PbTi3O7 (lead titanium oxide) [P21/m, monoclinic], uniaxial ε_[100] = -3%, ε_⊥ = 0; PBEsol; strain-induced change in total energy: 8.329 meV atom⁻¹; applied uniaxial stress (σ > 0 for tension): -7.394 GPa
In4Al2Sb3As3 [P-4m2, tetragonal], under biaxial strain of +2.4% in the (001) plane, other dimensions fixed; PBEsol; strain-induced change in total energy: 11.62 meV atom⁻¹; avg. in-plane stress (+ = tension): 2.509 GPa
AgF2H [R-3m, rhombohedral], +2% equibiaxial strain in (0001); PET-OMat-S+D3(BJ) (machine-learned potential); strain-induced change in total energy: 0.972 meV atom⁻¹; avg. in-plane stress (+ = tension): 0.487 GPa
In4BAs3Sb2 [Cm, monoclinic], +1% equibiaxial strain in (001); PBEsol; strain-induced change in total energy: 1.548 meV atom⁻¹; avg. in-plane stress (+ = tension): 0.952 GPa
HfTi3O8 (hafnium titanium oxide) [Cm, monoclinic], -2% equibiaxial strain in (100); PBEsol; strain-induced change in total energy: 8.300 meV atom⁻¹; avg. in-plane stress (+ = tension): -5.311 GPa
Ge5Se7 [C2/m, monoclinic], uniaxial strain ∥ [100]: +2%; r2SCAN; strain-induced change in total energy: 1.101 meV atom⁻¹; applied uniaxial stress (σ > 0 for tension): 0.758 GPa
Pb5SnS5Se [Pm, monoclinic], uniaxial strain ∥ [100]: -2%; r2SCAN; strain-induced change in total energy: 1.435 meV atom⁻¹; applied uniaxial stress (σ > 0 for tension): -0.875 GPa
Ba2WO5 [Pnma], +1% biaxial strain in the (001) plane; PBEsol; strain-induced change in total energy: 1.198 meV atom⁻¹; avg. in-plane stress (+ = tension): 1.471 GPa